Calculated properties

Task: estimate the PBEsol ΔSCF on r²SCAN+rVV10 geometries result for a surface Hf atom (bonded to 5 O and N, and to O of the adsorbate; 1.1 Å below the adsorbate-free surface's top heavy atom) beside intact adsorbed hexafluoroacetylacetone (enol) on aminated monoclinic HfO2(001) slab with 3.8 NH2 and 3.8 OH per nm², both in bridge sites (coverage 0.95 per nm²) (remark: its lab check passed, but had no case like this; the surface is metastable, as it has a lower form; its calibration, in a metal, may not carry over; at best metastable, as a reacted form is lower; a bond of the surface opens; less sure for a transition metal in a compound).
Answer: Hf 4f7/2 BE (vs. E_vac of the adsorbate-free surface, one-point calibration to experiment) 20.30 eV